amorphous InGaO_x (In/Ga = 1/5), O atom (bonded to 1 In and 2 Ga; 3.20 Å from the defect) at interstitial H (charge +1; as a hydroxyl; nearest metals Ga at 2.4 Å, Ga at 2.5 Å, Ga at 2.9 Å, In at 3.0 Å and Ga at 3.1 Å)
functional: r²SCAN
remark: such values missed their lab check; a learned potential made the glass; includes a lasting rearrangement of the glass
C_Q(¹⁷O): 3.94 MHz
quadrupole asymmetry parameter η: 0.31

amorphous In-Ga-Zn-O (In:Ga:Zn = 3:2:1), O atom (bonded to 2 In and 1 Ga; 3.58 Å from the defect) at an O vacancy (charge 0; the missing O was bonded to 1 In and 2 Ga; nearest metals Ga at 1.5 Å, Ga at 1.7 Å, In at 2.7 Å, Ga at 3.3 Å and Zn at 3.6 Å)
functional: HSE06 on r2SCAN geometries
remark: such values missed their lab check; a learned potential made the glass
C_Q(¹⁷O): 4.54 MHz

amorphous InZnO_x (In/Zn = 2/1), O atom (of a hydroxyl; neighbours Zn at 2.03 Å (which has 4 O), In at 2.17 Å (6 O), In at 2.40 Å (6 O); H at 1.000 Å; 1.0 Å from the defect) at two interstitial H from a split H2 (charge 0; as one H on metal and a hydroxyl; the metals nearest to either H are Zn at 1.6 Å, Zn at 2.4 Å, In at 2.5 Å, Zn at 2.6 Å and In at 2.7 Å)
functional: LAK on r2SCAN geometries
remark: such values missed their lab check; a learned potential made the glass
C_Q(¹⁷O): -4.42 MHz
quadrupole asymmetry parameter η: 0.64

amorphous GaZnO_x (Ga/Zn = 5/1), O atom (bonded to 3 Ga; 2.79 Å from the defect) at an O vacancy (charge 0; the missing O was bonded to 3 Ga and 1 Zn; nearest metals Ga at 1.4 Å, Ga at 1.8 Å, Zn at 2.6 Å, Ga at 2.8 Å and Ga at 3.5 Å)
functional: HSE06 on r2SCAN geometries
remark: such values missed their lab check; a learned potential made the glass; includes a lasting rearrangement of the glass
C_Q(¹⁷O): 6.36 MHz

amorphous GaZnO_x (Ga/Zn = 2/1), O atom (bonded to 2 Ga and 1 Zn; 2.87 Å from the defect) at interstitial H (charge +1; as a hydroxyl; nearest metals Ga at 2.3 Å, Zn at 2.6 Å, Zn at 2.6 Å, Ga at 3.1 Å and Zn at 3.1 Å)
functional: LAK on r2SCAN geometries
remark: such values missed their lab check; a learned potential made the glass; the sign means little, as η is near 1
C_Q(¹⁷O): 4.55 MHz

amorphous In-Ga-Zn oxide (In:Ga:Zn = 2:3:1), O atom (bonded to 3 In and 1 Zn; 2.73 Å from the defect) at an O vacancy holding two H (charge 0; as two H on metals; the missing O was bonded to 1 In and 2 Ga; nearest metals Ga at 2.0 Å, In at 2.1 Å, Ga at 2.5 Å, In at 3.0 Å and Ga at 3.4 Å)
functional: LAK on r2SCAN geometries
remark: such values missed their lab check; a learned potential made the glass
C_Q(¹⁷O): -1.56 MHz

amorphous InGaZnO4 (cooled at 3 K/ps), O atom (bonded to 2 In and 2 Ga; 2.96 Å from the defect) at an O vacancy holding one H (charge -1; as H on metal; the missing O was bonded to 1 In, 1 Ga and 1 Zn; nearest metals Zn at 1.7 Å, In at 2.0 Å, Ga at 2.6 Å, Ga at 3.4 Å and Ga at 3.6 Å)
functional: r²SCAN
remark: such values missed their lab check; a learned potential made the glass; metals trap two of the electrons, and in HSE06 such forms are almost never as stable as charge +1
C_Q(¹⁷O): -2.57 MHz
quadrupole asymmetry parameter η: 0.73

amorphous In2O3, O atom (bonded to 3 In; 2.72 Å from the defect) at interstitial H (charge -1; as H on metal; nearest metals In at 1.9 Å, In at 2.0 Å, In at 2.8 Å, In at 3.3 Å and In at 3.6 Å)
functional: r²SCAN
remark: such values missed their lab check; a learned potential made the glass; usually not the lowest form at this charge
C_Q(¹⁷O): 5.27 MHz
quadrupole asymmetry parameter η: 0.53

amorphous InGaO_x (In/Ga = 1/2), O atom (bonded to 1 In and 1 Ga; 2.88 Å from the defect) at interstitial H (charge -1; as H on metal; nearest metals Ga at 1.6 Å, In at 1.9 Å, Ga at 2.9 Å, Ga at 3.3 Å and In at 3.6 Å)
functional: r²SCAN
remark: such values missed their lab check; a learned potential made the glass; usually not the lowest form at this charge
C_Q(¹⁷O): -5.70 MHz
quadrupole asymmetry parameter η: 0.59

amorphous In-Ga-Zn-O (In:Ga:Zn = 10:1:1), O atom (bonded to 2 In and 1 Zn; 2.88 Å from the defect) at an O vacancy holding one H (charge +1; as H on metal; the missing O was bonded to 3 In and 1 Zn; nearest metals In at 2.2 Å, In at 2.3 Å, Zn at 2.7 Å, In at 2.7 Å and Zn at 3.6 Å)
functional: HSE06 on r2SCAN geometries
remark: such values missed their lab check; a learned potential made the glass
C_Q(¹⁷O): -6.21 MHz

amorphous In-Ga-Zn-O (In:Ga:Zn = 1:2:1), O atom (bonded to 2 In and 2 Ga at 1.83 to 2.50 Å), defect-free, melt-quenched sample 7
functional: LAK on r2SCAN geometries
remark: such values missed their lab check; a learned potential made the glass
C_Q(¹⁷O): -3.13 MHz

amorphous Ga-Zn oxide (Ga:Zn = 1:2), O atom (bonded to 4 Zn; 3.77 Å from the defect) at interstitial H (charge -1; as a hydroxyl; nearest metals Ga at 2.5 Å, Zn at 2.6 Å, Ga at 2.7 Å, Zn at 2.7 Å and Zn at 2.7 Å)
functional: LAK on r2SCAN geometries
remark: such values missed their lab check; a learned potential made the glass; metals trap two of the electrons, and in HSE06 such forms are almost never as stable as charge +1
C_Q(¹⁷O): 1.68 MHz

amorphous InGaO_x (In/Ga = 2/1), O atom (bonded to 2 In and 2 Ga; 3.05 Å from the defect) at interstitial H (charge -1; as H on metal; nearest metals Ga at 1.8 Å, In at 1.9 Å, Ga at 2.5 Å, Ga at 2.9 Å and Ga at 3.1 Å)
functional: HSE06 on r2SCAN geometries
remark: such values missed their lab check; a learned potential made the glass; usually not the lowest form at this charge
C_Q(¹⁷O): 2.79 MHz

amorphous InZnO_x (In/Zn = 1/5), O atom (bonded to 4 Zn; 2.48 Å from the defect) at an O vacancy with one H 2.2 Å away (charge -1; as H on metal; the missing O was bonded to 4 Zn; the metals nearest to the vacant site are Zn at 1.6 Å, Zn at 1.6 Å, Zn at 1.9 Å, Zn at 2.3 Å and Zn at 3.4 Å)
functional: LAK on r2SCAN geometries
remark: such values missed their lab check; a learned potential made the glass; it may ionize in a larger cell; metals trap two of the electrons, and in HSE06 such forms are almost never as stable as charge +1
C_Q(¹⁷O): -1.53 MHz

amorphous In-Ga-Zn-O (In:Ga:Zn = 2:1:3), O atom (bonded to 2 In and 2 Zn; 2.90 Å from the defect) at two interstitial H from a split H2 (charge 0; as one H on metal and a hydroxyl; the metals nearest to either H are Zn at 1.7 Å, Zn at 1.8 Å, Zn at 2.2 Å, In at 2.6 Å and In at 2.8 Å)
functional: r²SCAN
remark: such values missed their lab check; a learned potential made the glass
C_Q(¹⁷O): 1.19 MHz
quadrupole asymmetry parameter η: 0.58

amorphous In-Ga-Zn-O (In:Ga:Zn = 1:4:1), O atom (bonded to 1 Ga and 2 Zn; 3.41 Å from the defect) at an O vacancy (charge 0; the missing O was bonded to 3 Ga; nearest metals Ga at 1.2 Å, Ga at 1.7 Å, Ga at 3.0 Å, Zn at 3.1 Å and Ga at 3.5 Å)
functional: r²SCAN
remark: such values missed their lab check; a learned potential made the glass
C_Q(¹⁷O): -3.31 MHz
quadrupole asymmetry parameter η: 0.85